| Compound | Symmetry | Case | Theory | Remark | Result | observed |
|---|---|---|---|---|---|---|
| ordered Sn0.25Ge0.75 | No. 160 | P replacing Ge (next to 1 Ge and 3 Sn), 1-in-21 replacement | DFT (PBEsol) | - | lattice parameter a 4.168 angstrom; c-axis lattice parameter 20.54 angstrom; average distance from the dopant site to its 4 nearest neighbors 2.532 angstrom; ΔV/V (per-atom volumes) -0.069 % | - |
| FeNbZn2 | No. 123 | - | DFT (PBEsol) | - | volume per atom 13.9 A^3/atom | - |
| TaTe4 | No. 124 | (110) surface, 13.8 Å thick | CHGNet 0.3.0 (machine-learned potential) | - | γ_surf 0.01 J/m² | - |
| Hf2Se6Sn | No. 164 | - | PBE+D3(BJ) | - | lattice parameter a 3.762 angstrom; c-axis lattice parameter 18.27 angstrom | - |
| ε-Cu3Sn | No. 59 | (100) surface, 8.5 Å thick | DFT-LDA | doubtful: it includes the strain energy of another functional's geometry | γ_surf 1.26 J/m² | - |
| Pd2GeSi | Pmn21 | (100) surface, 7.0 Å film | DFT-LDA | - | density of electronic states g(E) within roughly 0.2 eV on either side of the Fermi level 0.354 states/eV per atom | - |
| Co9Ta2Ti | No. 156 | - | DFT (PBEsol) | - | enthalpy of formation -0.20 eV atom⁻¹ | - |
| 4H-CSi | - | - | HSE06 hybrid DFT | - | computed largest spacing between adjacent energy levels near the Fermi level 3.187 eV; computed HOMO-LUMO gap 3.187 eV | band gap 3.28 eV (4H) |
| B2FeNi | No. 26 | - | DFT (PBEsol) | doubtful: the cell and its end members may not have kept one structure | excess enthalpy over a mechanical mixture of Pnma FeB and Pnma NiB -38.09 meV per atom | - |
| CNbTi | No. 156 | neutral N at an interstitial site, 27-atom supercell, elemental reference states | optB86b-vdW | doubtful: it includes the strain energy of another functional's geometry | defect formation energy -3.75 eV | - |
| hcp Fe | No. 194 | (11-20) surface, 4.9 Å thick | EAM (force field) | - | γ_surf 1.71 J/m² | Fe (δ, Im-3m): mean surface energy 1.91 J/m² (at melting point, in argon, zero creep) |
| ordered CsPbBr2.5Cl0.5 | No. 139 | - | r2SCAN meta-GGA | - | volume per atom 40.9 A^3/atom | - |
| MoOS3W | - | two-dimensional crystal | revPBE | doubtful | electron affinity (EA) 4.36 eV | - |
| MgZnO2 | Pmn21 | (100) surface, 4.9 Å film | DFT (PBE) | - | valence band maximum below the vacuum level 5.70 eV | - |
| ordered AlSe0.5S0.5 | No. 187 | neutral S monovacancy, +1.5% biaxial strain in the (0001) plane of the ordered structure, 32-atom supercell, referenced to the pure elements | PBE+D3 | doubtful: it includes the strain energy of another functional's geometry | defect formation energy 3.94 eV | - |
| TiCuAl4 | Amm2 | - | SevenNet-l3i5 (machine-learned potential) | - | min. optical phonon freq. at Γ (imag. as negative) 78.00 1/cm | - |
| GaLiSe2 | No. 160 | (11-20) surface, 4.1 Å thick | DFT-LDA | - | computed min. direct gap 2.470 eV | bulk GaLiSe2 (Pna21): band gap 3.34 eV (single crystal, 298 K) |
| ordered Zr0.5Ti0.5Si | No. 31 | (100) surface, 7.4 Å thick | DFT (PBE) | - | density of electronic states g(E) within roughly 0.2 eV on either side of the Fermi level 0.590 states/eV per atom | - |
| ClGe2N | No. 31 | - | HSE06@PBE | - | computed bandgap 1.27 eV | - |
| LaP2Ru2 | No. 139 | (101) surface, 3.8 Å thick | DFT (PBEsol) | - | γ_surf 1.82 J/m² | - |
| ordered Mo0.5W0.5Si2 | No. 65 | (100) surface, 4.5 Å thick | r2SCAN meta-GGA | doubtful: it includes the strain energy of another functional's geometry | γ_surf 2.29 J/m² | - |
| ordered ZnS0.4Se0.4Te0.2 | No. 44 | (100) surface, 8.0 Å thick | DFT (PBEsol) | - | γ_surf 0.39 J/m² | - |
| CHf3N2 | No. 71 | - | PET-MAD-S 1.6 (machine-learned potential) | - | arithmetic mean of the Voigt and Reuss shear moduli 156.6 GPa; Young's modulus (Voigt–Reuss–Hill average) 381.5 GPa; ν_H 0.218; aggregate compressional wave velocity V_P 5.705 km s⁻¹; transverse elastic wave velocity in the polycrystal 3.426 km s⁻¹; Θ_D (elastic) 493.7 K | - |
| Ta3NbP4 | C2 | - | PET-MAD-S 1.6 (machine-learned potential) | - | enthalpy of formation -1.04 eV atom⁻¹ | - |